{"compound": "ScMgIn", "space_group": "P63/mmc", "method": "r2SCAN+rVV10, for the best-conducting or the mean polarisation", "remark": "above a zero of ε1 at 0.77 eV that is too damped to count", "energy of the lowest plasmon for the best-conducting or the mean polarisation [eV]": 12.63}
{"compound": "ordered Zr₀.₅Ti₀.₅Zn", "space_group": "Fm3̄m, No. 225", "method": "r2SCAN, for the best-conducting or the mean polarisation", "remark": "above a zero of ε1 at 0.14 eV that is too damped to count", "energy of the lowest plasmon for the best-conducting or the mean polarisation [eV]": 15.21}
{"compound": "Ta4SiC2", "space_group": "Cmcm", "method": "r2SCAN, for the best-conducting or the mean polarisation", "remark": "above a zero of ε1 at 0.30 eV that is too damped to count", "energy of the lowest plasmon for the best-conducting or the mean polarisation [eV]": 22.14}
{"compound": "C2 Hf1 Ta3", "space_group": "P3̄m1, No. 164", "method": "r2SCAN, for the best-conducting or the mean polarisation", "remark": "above a zero of ε1 at 0.96 eV that is too damped to count", "energy of the lowest plasmon for the best-conducting or the mean polarisation [eV]": 21.39}
{"compound": "2H-tantalum disulfide", "system": "wavelength: 500, thickness: 10", "method": "r2SCAN, for the best-conducting or the mean polarisation", "energy of the lowest plasmon for the best-conducting or the mean polarisation [eV]": 1.12}
{"compound": "Sm3Ge2Si2", "space_group": "Immm", "method": "r2SCAN, for the best-conducting or the mean polarisation", "remark": "above a zero of ε1 at 1.03 eV that is too damped to count", "energy of the lowest plasmon for the best-conducting or the mean polarisation [eV]": 15.11}
{"compound": "Ba1 Ga2 Rh3", "space_group": "P6/mmm, No. 191", "method": "r2SCAN, for the best-conducting or the mean polarisation", "remark": "above a zero of ε1 at 4.27 eV that is too damped to count", "energy of the lowest plasmon for the best-conducting or the mean polarisation [eV]": 11.81}
{"compound": "La1 Sr4 Te5", "space_group": "I4/m, No. 87", "method": "r2SCAN+rVV10, for the best-conducting or the mean polarisation", "remark": "above a zero of ε1 at 0.91 eV that is too damped to count", "energy of the lowest plasmon for the best-conducting or the mean polarisation [eV]": 10.27}
{"compound": "ZrCu8In3", "space_group": "R3m", "method": "r2SCAN+rVV10, for the best-conducting or the mean polarisation", "remark": "above a zero of ε1 at 0.34 eV that is too damped to count", "energy of the lowest plasmon for the best-conducting or the mean polarisation [eV]": 13.50}
{"compound": "La3 Ni4", "space_group": "Cmcm, No. 63", "method": "r2SCAN+rVV10, for the best-conducting or the mean polarisation", "remark": "above a zero of ε1 at 0.41 eV that is too damped to count", "energy of the lowest plasmon for the best-conducting or the mean polarisation [eV]": 12.35}
{"compound": "P1 Sc4 Se3", "space_group": "Cmmm, No. 65", "method": "r2SCAN, for the best-conducting or the mean polarisation", "remark": "above a zero of ε1 at 1.96 eV that is too damped to count", "energy of the lowest plasmon for the best-conducting or the mean polarisation [eV]": 18.21}
{"compound": "Ca3 O1 Sb2", "space_group": "Cmcm, No. 63", "method": "r2SCAN+rVV10, for the best-conducting or the mean polarisation", "energy of the lowest plasmon for the best-conducting or the mean polarisation [eV]": 2.65}
{"compound": "Li2Ni12Si7", "space_group": "P-6", "method": "r2SCAN, for the best-conducting or the mean polarisation", "remark": "above a zero of ε1 at 3.78 eV that is too damped to count", "energy of the lowest plasmon for the best-conducting or the mean polarisation [eV]": 18.60}
{"compound": "Cu1 Nb1 Te2", "space_group": "P2₁/m, No. 11", "method": "r2SCAN, for the best-conducting or the mean polarisation", "remark": "above a zero of ε1 at 0.63 eV that is too damped to count", "energy of the lowest plasmon for the best-conducting or the mean polarisation [eV]": 18.21}
{"compound": "ε-tetramanganese nitride", "method": "r2SCAN, for the best-conducting or the mean polarisation", "remark": "above a zero of ε1 at 0.65 eV that is too damped to count", "energy of the lowest plasmon for the best-conducting or the mean polarisation [eV]": 12.90}
{"compound": "Mn2B3", "space_group": "Cmcm", "method": "r2SCAN, for the best-conducting or the mean polarisation", "remark": "above a zero of ε1 at 0.89 eV that is too damped to count", "energy of the lowest plasmon for the best-conducting or the mean polarisation [eV]": 23.74}
{"compound": "Hf1 Ni12 Zn3", "space_group": "Im3̄m, No. 229", "system": "wavelength: 633, thickness: 10", "method": "PBEsol, for the best-conducting or the mean polarisation", "remark": "above a zero of ε1 at 1.18 eV that is too damped to count", "energy of the lowest plasmon for the best-conducting or the mean polarisation [eV]": 11.91}
{"compound": "LaCuSi", "space_group": "P63/mmc", "system": "wavelength: 633, thickness: 10", "method": "PBEsol, for the best-conducting or the mean polarisation", "remark": "above a zero of ε1 at 0.65 eV that is too damped to count", "energy of the lowest plasmon for the best-conducting or the mean polarisation [eV]": 13.06}
{"compound": "Li3 Ni4 O8 Ti1", "space_group": "C2/m, No. 12", "method": "r2SCAN, for the best-conducting or the mean polarisation", "remark": "above a zero of ε1 at 0.64 eV that is too damped to count", "energy of the lowest plasmon for the best-conducting or the mean polarisation [eV]": 20.86}
{"compound": "Ni2 Ta1 Te2", "space_group": "Pnma, No. 62", "method": "r2SCAN, for the best-conducting or the mean polarisation", "remark": "above a zero of ε1 at 0.69 eV that is too damped to count", "energy of the lowest plasmon for the best-conducting or the mean polarisation [eV]": 18.42}
{"compound": "antiperovskite Ti₃TlN", "method": "r2SCAN, for the best-conducting or the mean polarisation", "remark": "above a zero of ε1 at 0.99 eV that is too damped to count", "energy of the lowest plasmon for the best-conducting or the mean polarisation [eV]": 12.55}
{"compound": "Ge1 Ni2 Zn2", "space_group": "P3̄m1, No. 164", "system": "wavelength: 555, thickness: 200", "method": "PBEsol, for the best-conducting or the mean polarisation", "remark": "above a zero of ε1 at 2.41 eV that is too damped to count", "energy of the lowest plasmon for the best-conducting or the mean polarisation [eV]": 14.43}
{"compound": "D019 MoRh3", "space_group": "P63/mmc", "method": "r2SCAN, for the best-conducting or the mean polarisation", "remark": "above a zero of ε1 at 0.74 eV that is too damped to count", "energy of the lowest plasmon for the best-conducting or the mean polarisation [eV]": 10.01}
{"compound": "Sc2Zr3N4", "space_group": "C2/m", "method": "r2SCAN, for the best-conducting or the mean polarisation", "remark": "above a zero of ε1 at 1.40 eV that is too damped to count", "energy of the lowest plasmon for the best-conducting or the mean polarisation [eV]": 13.80}
{"compound": "Fe13 Pb2", "space_group": "P1̄, No. 2", "method": "r2SCAN, for the best-conducting or the mean polarisation", "remark": "above a zero of ε1 at 6.04 eV that is too damped to count", "energy of the lowest plasmon for the best-conducting or the mean polarisation [eV]": 14.79}
{"compound": "Ca2Ni2Cu", "space_group": "Cmce", "method": "r2SCAN+rVV10, for the best-conducting or the mean polarisation", "energy of the lowest plasmon for the best-conducting or the mean polarisation [eV]": 7.92}
{"compound": "B6 Nb2 Ti3", "space_group": "Cmmm, No. 65", "method": "r2SCAN, for the best-conducting or the mean polarisation", "remark": "above a zero of ε1 at 1.40 eV that is too damped to count", "energy of the lowest plasmon for the best-conducting or the mean polarisation [eV]": 9.57}
{"compound": "Au1 Bi2 Ni1", "space_group": "P3̄m1, No. 164", "method": "r2SCAN+rVV10, for the best-conducting or the mean polarisation", "energy of the lowest plasmon for the best-conducting or the mean polarisation [eV]": 14.03}
{"compound": "PaP₂ (protactinium diphosphide)", "space_group": "P4/nmm, No. 129", "method": "r2SCAN+rVV10, for the best-conducting or the mean polarisation", "remark": "above a zero of ε1 at 1.10 eV that is too damped to count", "energy of the lowest plasmon for the best-conducting or the mean polarisation [eV]": 18.14}
{"compound": "TiSBr", "space_group": "Pmmn", "method": "r2SCAN+D4, for the best-conducting or the mean polarisation", "remark": "above a zero of ε1 at 0.85 eV that is too damped to count", "energy of the lowest plasmon for the best-conducting or the mean polarisation [eV]": 20.69}
{"compound": "Ca1 Cu3 Ga2", "space_group": "P6/mmm, No. 191", "method": "r2SCAN, for the best-conducting or the mean polarisation", "energy of the lowest plasmon for the best-conducting or the mean polarisation [eV]": 13.54}
{"compound": "Zr3O", "space_group": "R-3c", "system": "wavelength: 555, thickness: 200", "method": "PBEsol, for the best-conducting or the mean polarisation", "remark": "above a zero of ε1 at 0.29 eV that is too damped to count", "energy of the lowest plasmon for the best-conducting or the mean polarisation [eV]": 14.79}